Calculations on Li3AlGeO5 in Pna2_1 with r²SCAN shifted to the HSE06 gap yield an optical absorption edge at 1 μm⁻¹ (direct transitions only) of 6.12 eV, a calculated absorption edge offset above Eg of 0.07 eV, an optical absorption edge at 10 μm⁻¹ (direct transitions only) of 7.03 eV, an absorption coefficient at 589 nm from direct transitions of 0.00 per μm and a theoretical maximum power conversion efficiency of a 0.5 μm thick solar cell from direct absorption of 0.0 %.

With DFT-r2SCAN, we obtain for Hf2ZrPd in P4/mmm a 400–700 nm absorption cross section per volume of a sphere in water in the small-particle limit of 17 μm²/μm³ and a 700–1350 nm absorption cross section per volume of a sphere in water in the small-particle limit of 4.0 μm²/μm³.

Calculations on CrV2Se2S4 in Pc with DFT-HSE06 yield a calculated lowest direct bandgap of 0.23 eV.

Calculations on Ni9Zn2Sb in P4/mmm with DFT-r2SCAN yield a worst-axis ρ0λ of 33.9 ×10⁻¹⁶ Ω m².

With DFT-r2SCAN, we obtain for EuZn in Pm-3m a Eu-5d N(EF) per eV per Eu atom of 0.62, a Eu-4f N(EF) per eV per Eu atom of 0.51 and a Zn-3d N(EF) per eV per Zn atom of 0.006.

With DFT-r2SCAN, we obtain for AgPtTeO6 in C2/c a linear pressure coefficient of Eg of 11.6 meV/GPa, a calculated volume deformation potential of the band gap aV of -1.06 eV, a calculated dE_g^dir/d ln V of -2.01 eV, a logarithmic derivative of the magnetic moment with respect to volume of -0.70 and a bulk modulus of 91.4 GPa.

Calculations on Pt7Cu3 in C2/m with DFT-r2SCAN yield a mean imaginary part of the interband dielectric function from 800 to 2500 nm of 79.

With DFT-r2SCAN, we obtain for Sc2Zr3Zn2 in R3m a nearest-neighbour Zr–Zr distance of 2.79 Å, a minimum scandium–zinc bond distance d_min of 2.81 Å and a minimum zirconium–zinc bond distance d_min of 2.83 Å.